Simulation summary

rVV10 predicts that the neutral Iᵢ defect in I (P2/c) (32 atoms per supercell, pure elements as reference) has a defect formation energy of 1.53 eV.
PET-OMAD-S (machine-learned potential) gives the neutral V_La defect (site 1 of 2) in LaOSr (P1̄) (36 atoms per supercell, pure elements as reference) (remark: doubtful: it relaxed to a cell whose proportions differ from the given one's by over 8%) a defect formation energy of 2.93 eV.
LDA predicts that the neutral Hᵢ defect in Au₂InSr (P6₃/mmc) (32 atoms per supercell, pure elements as reference) (remark: doubtful: it includes the strain energy of another functional's geometry) has a defect formation energy of -0.65 eV.
rev-vdW-DF2 gives a neutral Ba interstitial in Ba5Al6 (P-6m2) (33-atom cell, Al-rich) (remark: doubtful: it includes the strain energy of another functional's geometry) a defect formation energy of 2.20 eV.
HSE gives the neutral Zn_Rh defect in RhZn₇ (Fm3̄m) (Zn-rich case, periodic cell with 32 atoms) (remark: doubtful: it includes the strain energy of another functional's geometry) a defect formation energy of 0.31 eV.
MACE-MPA-0 (machine-learned potential) predicts that the neutral Ge_In defect in GeInNi (F4̄3m) (24 atoms per supercell, pure elements as reference) has a defect formation energy of -0.20 eV.
SevenNet-0+D3(BJ) (machine-learned potential) predicts that the neutral V_S defect (site 3 of 3) in MoS₃SeW (Imm2) (24 atoms per supercell, pure elements as reference) has a defect formation energy of 3.28 eV.
r2SCAN+SOC predicts that the neutral Hᵢ defect in As₃K₂Mo₃ (P6̄m2) (32 atoms per supercell, pure elements as reference) has a defect formation energy of -0.59 eV.
HSE predicts that the neutral Al_Sb defect (site 6 of 7) in Al₂Ga₅Sb₇ (R3m) (42 atoms per supercell, pure elements as reference) (remark: doubtful: it includes the strain energy of another functional's geometry) has a defect formation energy of 2.36 eV.
r²SCAN predicts that the neutral V_Ge defect in Ge₂Ni (Fm3̄m) (Ge-rich case, periodic cell with 24 atoms) has a defect formation energy of 0.69 eV.
optPBE-vdW predicts that the neutral Co_Ni defect (site 5 of 5) in Co₃Ni₅ (Pmm2) (Co-rich case, periodic cell with 32 atoms) (remark: doubtful: it includes the strain energy of another functional's geometry) has a defect formation energy of -0.03 eV.
mBEEF gives the neutral Au_Y defect in Au₂GaMg₃Y₃ (P6̄2m) (27 atoms per supercell, pure elements as reference) (remark: doubtful: it includes the strain energy of another functional's geometry) a defect formation energy of 1.25 eV.